{"compound": "γ-InSe", "space_group": "R3m", "method": "r2SCAN0", "volume [Å³/atom]": 30.4}
{"compound": "columbite-type nickel niobate", "method": "optB86b-vdW", "remark": "in its own antiferromagnetic order", "magnetic moment [μB/atom]": 0.00}